Calculated properties

Crystal, Case, Functional, Remark, Result
amorphous SiO₂ film surface with an areal OH density of 4.1/nm², "reaction O-H* + HfCpCl3 → O-HfCl3* + CpH (HfCpCl3 = trichloro(cyclopentadienyl)hafnium) at a full inhibitor layer of acetic acid (bound by AcOH + OH* → C2H3O2* + H2O; 3.4 per nm²), less one molecule per cell,, 1.45 nm² cell, gas at 10 Pa", transition-state theory on r²SCAN+rVV10, not checked against measurements; one patch of a glass that a learned potential made; the slab has a lower form; with estimated vibrations, "log10(r_net / s⁻¹) per site at 150 °C, competing reactions neglected -7.3; log10(r_net / s⁻¹) per site at 250 °C, competing reactions neglected -6.4; log10(r_net / s⁻¹) per site at 350 °C, competing reactions neglected -5.7"
a-Si₃N₄ surface bearing 4.3 NH₂ groups and 4.3 NH groups per nm², "reaction [C2H4S2]H* + HfCl4 → [C2H4S2]HfCl3* + HCl at a full inhibitor layer of 1,2-ethanedithiol (bound by ethanedithiol + NH2* → C2H5S2* + NH3; 3.4 per nm²), less one molecule per cell,, 1.16 nm² cell, gas at 10 Pa", transition-state theory on HSE06-D3(BJ)//r²SCAN+rVV10, not checked against measurements; a lower path may exist; its edge-sharing tetrahedra may be unusually reactive; one patch of a glass that a learned potential made; the reference layer relaxed to a lower form; the slab has a lower form; with estimated vibrations, "log10(r_net / s⁻¹) per site at 150 °C, competing reactions neglected -6.4; log10(r_net / s⁻¹) per site at 250 °C, competing reactions neglected -2.7; log10(r_net / s⁻¹) per site at 350 °C, competing reactions neglected -1.5"
amorphous Al₂O₃ film surface with an areal OH density of 7.2/nm², "reaction O-H* + acetone → O-(acetone·H)*, 1.11 nm² cell, gas at 10 Pa", transition-state theory on HSE06-D3(BJ)//r²SCAN+rVV10, "r2SCAN+rVV10 missed its lab check on sticking probabilities; includes a surface proton's move; one patch of a glass that a learned potential made; the product can fall back, so it assumes a further step that takes 1 s; the slab has a lower form; with estimated vibrations", "log10(r_net / s⁻¹) per site at 150 °C, competing reactions neglected -17.0; log10(r_net / s⁻¹) per site at 250 °C, competing reactions neglected -16.7; log10(r_net / s⁻¹) per site at 350 °C, competing reactions neglected -16.5; log10(r_net / s⁻¹) per site at 450 °C, competing reactions neglected -16.3"
bare Ru(0001) slab, "reaction [C6H5N]H* + Ta(NMe2)5 → [C6H5N]Ta(NMe2)4* + HNMe2 (Ta(NMe2)5 = pentakis(dimethylamido)tantalum) at a full inhibitor layer of aniline (bound by aniline → C6H6N* + ½ H2; 1.9 per nm²), 1.57 nm² cell, gas at 10 Pa", transition-state theory on rev-vdW-DF2//r²SCAN+rVV10, not checked against measurements; with estimated vibrations, "log10(r_net / s⁻¹) per site at 150 °C, competing reactions neglected -8.6; log10(r_net / s⁻¹) per site at 250 °C, competing reactions neglected -8.3; log10(r_net / s⁻¹) per site at 350 °C, competing reactions neglected -8.0"
bare W(110) slab, "reaction [S]* + SiH3(NiPr2) → NiPr2* + [S]SiH3 (SiH3(NiPr2) = (diisopropylamino)silane) at a full inhibitor layer of butanethiol (bound by BuSH → C4H9* + S* + ½ H2; 2.7 per nm²), 1.48 nm² cell, gas at 10 Pa", transition-state theory on r²SCAN+rVV10, "not checked against measurements; from a constrained structure, not a true saddle; the final products' energy is unknown; with estimated vibrations", "log10(r_net / s⁻¹) per site at 150 °C, competing reactions neglected -42.6; log10(r_net / s⁻¹) per site at 250 °C, competing reactions neglected -32.8; log10(r_net / s⁻¹) per site at 350 °C, competing reactions neglected -27.7"
amorphous HfO₂ film surface with an areal OH density of 6.7/nm², "reaction [C2H3O2]* + HfCp(NMe2)3 → NMe2* + [C2H3O2]Hf(C5H5)(NMe2)2* (HfCp(NMe2)3 = (cyclopentadienyl)tris(dimethylamido)hafnium) at a full inhibitor layer of acetic acid (bound by AcOH + OH* → C2H3O2* + H2O; 6.7 per nm²), less one molecule per cell,, 1.19 nm² cell, gas at 10 Pa", transition-state theory on r²SCAN+rVV10, "not checked against measurements; one patch of a glass that a learned potential made; the product can fall back, so it assumes a further step that takes 1 s; with estimated vibrations", "log10(r_net / s⁻¹) per site at 150 °C, competing reactions neglected -32.7; log10(r_net / s⁻¹) per site at 250 °C, competing reactions neglected -30.3; log10(r_net / s⁻¹) per site at 350 °C, competing reactions neglected -28.7"
bare Cu(111) slab, "reaction [C5H4N]* + Hf(NEtMe)4 → NEtMe* + [C5H4N]Hf(NEtMe)3* (Hf(NEtMe)4 = tetrakis(ethylmethylamido)hafnium) at a full inhibitor layer of pyridine (bound by pyridine → C5H4N* + ½ H2; 4.7 per nm²), 1.48 nm² cell, gas at 10 Pa", transition-state theory on optB88-vdW//r²SCAN+rVV10, "not checked against measurements; a surface atom is drawn up, over an unknown barrier; from a constrained structure, not a true saddle; the final products' energy is unknown; with estimated vibrations", "log10(r_net / s⁻¹) per site at 150 °C, competing reactions neglected -35.2; log10(r_net / s⁻¹) per site at 250 °C, competing reactions neglected -29.3; log10(r_net / s⁻¹) per site at 350 °C, competing reactions neglected -25.2"